We ran PBEsol on HSE06 geometries on the Al_Hf-N_O associate in orthorhombic HfO2 (space group #29) (charge +3, spin 1/2, on the O site with 3 Hf at a mean 2.10 Å, about C1 symmetry, nucleus: Hf with 7 O at 2.09 to 2.25 Å, 3.17 Å from the atom with the most spin) (remark: the electron may be partly the host's own; the isotropic part lacks core polarization) and found that its isotropic ¹⁷⁷Hf hyperfine coupling a is 15.3 MHz and its axial ¹⁷⁷Hf hyperfine coupling b (A∥ = a + 2b) is 1.57 MHz.